(111) surface of TiN with a full oxygen overlayer where the next nitrogen layer would lie and hydrogen on every third oxygen atom, surface Ti atom (bonded to 2 O and 3 N, and to O of the adsorbate; 1.1 Å below the adsorbate-free surface's top heavy atom; one of 3 alike) beside reacted butanal (turned into C4H9O2 (with OH from the slab, on Ti)), adsorbed at a surface density of 1.08 × 10¹⁴ per cm²; PBEsol ΔSCF on r²SCAN+rVV10 geometries (remark: its lab check passed, but had no case like this; an idealized termination; its calibration, in a metal, may not carry over; other products may be lower); Ti 2p3/2 core-level binding energy (CLBE, Fermi-level reference, aligned to one measured peak): 454.98 eV
bare TiSi2 (001) substrate (C54 phase), surface Ti atom (bonded to 7 Si, and to C and Co of the adsorbate; 0.1 Å below the adsorbate-free surface's top heavy atom) beside intact adsorbed CoCp(CO)2, adsorbed at a surface density of 0.64 × 10¹⁴ per cm²; RPBE ΔSCF on r²SCAN+rVV10 geometries (remark: its lab check passed, but had no case like this; the thin slab distorts; the surface is metastable, as it has a lower form; its calibration, in a metal, may not carry over; at best metastable, as a reacted form is lower; a bond of the surface opens); Ti 2p3/2 core-level binding energy (CLBE, Fermi-level reference, aligned to one measured peak): 453.89 eV
amorphous HfO2 between TiN(001) electrodes with 5.2 more O per nm², Ti atom (bonded to 5 O at 1.87 to 2.16 Å and 1 N at 2.04 Å; 3.2 Å from the defect's centre; 2.0 Å into the amorphous HfO2 from the electrode's outer plane) at Al on N's site (0.7 Å outside the electrode's outer plane) in a stack; r²SCAN ΔSCF (remark: atoms' shifts narrowly missed their lab check; one small model of the interface; the stack has a lower, rebuilt form; includes a wider rearrangement of the stack; atoms move off their sites; a final state screened by an electron from the metal, up to 1 eV under the poorly screened one); Ti 2p3/2 core-electron binding energy (CEBE) from the Fermi level, with one-line calibration to experiment: 456.21 eV; Ti 2p XPS chemical shift from the mean line of the electrode interior in the defect-free stack: 1.15 eV